Calculated properties

knebelite (MnFeSiO4) by r2SCAN+U shifted to the HSE06 gap => na(589 nm) 1.83, refractive index n along [010] at λ = 589 nm 1.85, refractive index at 589 nm for light polarized along c 1.86 [experimental value: refractive index 1.84 (olivine, at 589 nm, middle principal value), refractive index 1.8 (olivine, at 589 nm, least principal value)]
Ti6Cr7 [R-3m, rhombohedral] by DFT-r2SCAN => Ti 3d PDOS per atom integrated over occupied states 2.9, band center ε_3d − EF of occupied Ti states -1.23 eV, Cr 3d PDOS per atom integrated over occupied states 5.3, band center ε_3d − EF of occupied Cr states -1.62 eV